Calculated properties

fragmentation of adsorbed MoO(OH)Cl₂ into MoOCl₂ and OH adspecies on Si-terminated Mo₅Si₃(110) | harmonic transition-state theory on RPBE//rev-vdW-DF2 (remark: the barrier may be far too high, as the path may not begin at the reactant's lowest pose; no saddle, as the path falls straight to the products) | 300 °C reverse rate constant per site at unit coverages, log10(k/s⁻¹): 7.2
amorphous Al₂O₃ with 7.2×10¹⁴ OH/cm², reaction [C4H10O3P]* + Mo(PhEt)2 → [C4H10O3P]Mo(PhEt)* + PhEt (Mo(PhEt)2 = bis(ethylbenzene)molybdenum) at a full inhibitor layer of butylphosphonic acid (bound by BuPO3H2 + OH* → PC4H10O3* + H2O; 5.4 per nm²), 1.11 nm² surface unit cell, gas-phase pressure of 10 Pa | transition-state theory on HSE06-D3(BJ)//r2SCAN+rVV10 (remark: not checked against measurements; crowded by its periodic images; from a constrained structure, not a true saddle; its electronic state is in doubt; one patch of a glass that a learned potential made; the constraint may raise the top; the reference layer relaxed to a lower form; the separated products may be too high; the slab has a lower form; with estimated vibrations) | log10 of net reaction events per site per second at 150 °C, disregarding competing reactions: -42.0 | log10 of net reaction events per site per second at 250 °C, disregarding competing reactions: -34.4 | log10 of net reaction events per site per second at 350 °C, disregarding competing reactions: -29.3
CN adlayer on the Ni/Si-terminated NiSi(010) surface (b < a < c), surface cell area 1.16 nm² | RPBE//rev-vdW-DF2 (remark: not checked against measurements) | coverage-dependent average formation energy per adsorbate, θ = 0.9 nm⁻², relative to CH₄, NH₃ and H₂ in the gas phase: 2.62 eV | coverage-dependent average formation energy per adsorbate, θ = 5.2 nm⁻², relative to CH₄, NH₃ and H₂ in the gas phase: 2.74 eV | coverage-dependent average formation energy per adsorbate, θ = 6.9 nm⁻², relative to CH₄, NH₃ and H₂ in the gas phase: 2.95 eV | coverage-dependent average formation energy per adsorbate, θ = 7.8 nm⁻², relative to CH₄, NH₃ and H₂ in the gas phase: 3.08 eV
baddeleyite-type HfO₂, substitutional chromium impurity at the hafnium site (CrHf), total magnetic moment 2 μB for q = +2 and 1 μB for q = +1 | DD-r2SCAN (remark: the same atoms are lower as another defect; such values missed their lab check) | vertical emission energy for radiative electron capture at charge state +2: 4.68 eV
amorphous TiO₂ with 4.1×10¹⁴ OH/cm², reaction O-H* + Ru(EtCp)(NC4H4) → O-Ru(EtCp)* + pyrrole (Ru(EtCp)(NC4H4) = (ethylcyclopentadienyl)(pyrrolyl)ruthenium), 1.46 nm² supercell | rev-vdW-DF2//r2SCAN+rVV10 (remark: not checked against measurements; one patch of a glass that a learned potential made) | adsorbed-product state energy with respect to the isolated reactants: -1.20 eV | ΔE_r for non-interacting reactants going to non-interacting products: -0.33 eV | overall reaction energy, separated reactants to separated products (annealed surface): -0.51 eV | ΔE_des (gaseous product): 0.87 eV
ferroelectric LiNbO₃ in R3c, #161, substitutional cerium impurity at the lithium site (CeLi) | r2SCAN with HSE06 band edges (remark: less sure for a partly filled d or f shell; the host's gap is unsure; not checked against measurements) | (+3/+2) charge transition level above the VBM: 3.17 eV | (+3/+2) charge transition level below the CBM: 1.86 eV
amorphous SiO2 with 1.4 free OH per nm², ligand transfer O* + CCl4 → O-CCl3* + Cl*, which hands Cl to a top Si atom (originally bonded to 4 O), 1.45 nm² cell | HSE06-D3(BJ)//r2SCAN+rVV10 with a CCSD(T) cluster correction (remark: not checked against measurements; one patch of a glass that a learned potential made; the saddle may be that of another motion; the site is in a strained three-membered ring; the surface is metastable, as it has a lower form) | E_a from the adsorbed state: 2.67 eV | energy of the transition state relative to the isolated reactants: 2.06 eV | E_a,rev: 3.70 eV | overall barrier (largest rise from any state to a later one): 2.67 eV
Σ67 (972)[-111] symmetric tilt grain boundary in fcc Rh | r2SCAN (remark: this method missed its lab check) | grain boundary energy: 1.563 J m-2 | area-normalised excess volume: 0.32 Å
GaN (0001) surface, 2×2, Ga adatoms, otherwise adsorbate-free, reaction SiH4(g) → SiH3* + H* (dissociative adsorption; SiH3 goes to the Ga adatom and H to the Ga rest atom) at an adatom and the nearest rest atom (bare Ga and bare Ga), 1.05 nm² surface cell | transition-state theory on HSE06-D3(BJ)//r2SCAN+rVV10 (remark: r2SCAN+rVV10 missed its lab check on barriers; other bonds change too) | log10 of the number of barrier crossings per second per free site from the gas at 1 Torr, 700 °C: 4.5 | log10 of the number of barrier crossings per second per free site from the gas at 1 Torr, 900 °C: 4.3 | log10 of the number of barrier crossings per second per free site from the gas at 1 Torr, 1100 °C: 4.2 | log10[k(700 °C)/s⁻¹], starting from the adsorbed state: 10.5 | log10[k(900 °C)/s⁻¹], starting from the adsorbed state: 10.7 | log10[k(1100 °C)/s⁻¹], starting from the adsorbed state: 10.9
the gas-phase abstraction WBr5 + CH3 → WBr4 + CH3Br | r2SCAN-D4//ωB97X-D3(BJ) (remark: the same calculation in ωB97M-V missed its lab check on activation energies; strong spin-orbit coupling is left out) | activation enthalpy at 298 K relative to the separated reactants on the triplet surface: -12.5 kJ/mol
single Cu adatom on the Cu_0.75Ta_0.25 surface alloy on Cu(111) (alloyed in the top layer only) | r2SCAN+rVV10 (remark: the added element's arrangement is assumed) | closest Cu separation at the energetically most favourable adsorption site: 2.34 Å | perpendicular height over the clean surface's highest atom, in the most favorable site: 1.46 Å | Bader charge at the lowest-energy site: -0.09 e | magnitude of the adatom's Hirshfeld magnetic moment (spin only) at the lowest-energy site: 0.00 μB
extra Co atom in borosilicate glass with four B to 15 Si, E_F − E_VBM = E_g/2 | PBEsol on r2SCAN geometries (remark: not checked against measurements; the glass is a bond-switching model) | equilibrium charge state: 1 e
the aqueous cleavage of the Si-N bond of Si(NH2)2(OH)-N(SiH3)2 (a cluster model of silicon nitride) by HF, 3 further explicit waters, etchant at 1 mol/L, associative path | LC-ωPBE-D3(BJ)/SMD//B3LYP-D4 (remark: this method missed its lab check; in ωB97M-V/SMD it lies below a neighboring minimum, so is no barrier from that side) | free energy of the H-transfer transition state TS4 relative to the isolated reactants at 25 °C: -0.7 kJ/mol
MoSi₂ in I4/mmm, #139, chlorine interstitial defect (Clᵢ) | RPBE + defect scattering theory (remark: not checked against measurements; only the initial slope, as a whole at.% may add far less; may not be converged with the cell's size) | orientationally averaged specific residual resistivity (dilute limit): 65.6 μΩ cm per at.%
wurtzite ZnO in P63mc, Al on Zn's site next to a vacancy of Zn, charge +1, spin 1, about Cs symmetry, nucleus: Al with 4 O at 1.73 to 1.81 Å, part of the defect, 4.8 Å from the atom with the most spin | DD-PBE0 on HSE06 geometries (remark: the isotropic part lacks core polarization) | isotropic ²⁷Al HFCC: -0.24 MHz | b(²⁷Al) = (A_∥ − A_iso)/2: 0.14 MHz
sinoite (Si₂ON₂), substitutional silver impurity at the silicon site (AgSi) | DD-RSH-CAM | nearest-neighbour Ag–O distance, charge state +1: 1.91 Å | displacement of Ag from the lattice site in charge state +1: 0.67 Å | nearest-neighbour Ag–O distance, charge state 0: 1.92 Å | displacement of Ag from the lattice site in charge state 0: 0.58 Å | nearest-neighbour Ag–O distance, charge state -1: 1.97 Å | displacement of Ag from the lattice site in charge state -1: 0.41 Å
Me3Al on the unpassivated AlN(101̄0) surface, coverage 1.08 per nm², reacted: split into AlC2H6 (on Al and N) and CH3 (on Al), 1 Al-C bond opened | r2SCAN+rVV10 (remark: not checked against measurements; counts from the monomer, though the vapour can be largely dimers; other products may be lower) | reactive adsorption energy relative to the gas-phase molecule (negative = exothermic): -3.50 eV
GaF₃(011̄2), fivefold site, reaction Ga* + 3 F* + 3 Sn(acac)2(g) → Ga vacancy + Ga(acac)3(g) + 3 SnF(acac)(g) at a top Ga atom (originally bonded to 5 F), 2.01 nm² surface cell | r2SCAN+rVV10 (remark: this method missed its lab check on which materials etch) | net reaction energy per atom removed: 2.79 eV
elementary step HCOOH* → COOH* + H* on Mo(110) precovered with 2.3 cyclopentadienyl groups per nm², surface cell area 1.75 nm² | harmonic transition-state theory on optB88-vdW//rev-vdW-DF2 (remark: the same calculation in rev-vdW-DF2 missed its lab check on clean surfaces' barriers) | log10 of the forward rate coefficient in s⁻¹ at 200 °C: 10.5 | log10 of the forward rate coefficient in s⁻¹ at 300 °C: 11.0 | log10 of the forward rate coefficient in s⁻¹ at 400 °C: 11.4 | 300 °C reverse rate constant per site at unit coverages, log10(k/s⁻¹): 5.1
adsorbate-free Ru(0001), F atom (bonded to C; F-C 1.35 Å; one of 2 alike) of intact adsorbed hexafluorobutadiene, 0.99 nm⁻² coverage | RPBE ΔSCF on r2SCAN+rVV10 geometries (remark: its lab check passed, but had no case like this) | binding energy E_b of the fluorine 1s level with respect to the Fermi energy after calibration to one experimental line: 685.96 eV
HF on Cl-terminated Si₀.₅Ge₀.₅(100)-(2×1), with one Cl per dimer atom, 0.82 intact molecules per nm² | ωB97M-V//r2SCAN+rVV10 (remark: not checked against measurements; one random arrangement of the alloy) | adsorbate binding energy E_b (more negative = stronger binding): -0.40 eV
bare InN(101̄0) surface, reaction H2O(g) → OH* + H* (dissociative adsorption; OH goes to the In atom and H to the N atom) at two bonded surface atoms (bare In and bare N), 1.61 nm² surface cell | r2SCAN+rVV10 | d_O-In (new bond, final state): 2.01 Å | d_H-N (new bond, final state): 1.02 Å
aqueous-phase acidic hydrolysis of the silicon–nitrogen bond by H₃O⁺ in silicon nitride modeled as the Si(OH)₃-NH₂ cluster, with 4 extra explicit water molecules and 1 M etchant, via an associative route | r2SCAN-D4/SMD//B3LYP-D4 (remark: this method missed its lab check) | Gibbs energy change ΔG for forming the prereaction complex from the separated reactants at 25 °C: -21.0 kJ/mol | first transition-state free energy referenced to the reactants at infinite separation (silicon–oxygen bond formation, 25 °C): -6.0 kJ/mol | free energy of intermediate 1 (adduct) at 25 °C with respect to the separated reactants: -25.8 kJ/mol | ΔG of the second intermediate vs. separated reactants (adduct, 25 °C): -16.3 kJ/mol | G_rel of the 3rd TS (Si-N bond-breaking step, T = 25 °C, zero at isolated reactants): -1.9 kJ/mol | G(product complex) − G(separated reactants) at 25 °C: -82.2 kJ/mol
bare W(110), Mo(CO)6 adsorbed on a full inhibitor layer of 1,2,4-triazole (bound by triazole → C2H3N3*; 2.7 per nm²), less one molecule per cell,, 1.48 nm² cell | transition-state theory on r2SCAN+rVV10 (remark: not checked against measurements; with estimated vibrations) | E_a(molecular desorption, 250 °C) in the Arrhenius rate law: 5.19 eV | log10 of the attempt frequency for molecular desorption in s⁻¹ at 250 °C: 19.5 | log10(k_des/s⁻¹) for molecular desorption at 150 °C: -42.4 | log10(k_des/s⁻¹) for molecular desorption at 250 °C: -30.5 | log10(k_des/s⁻¹) for molecular desorption at 350 °C: -22.5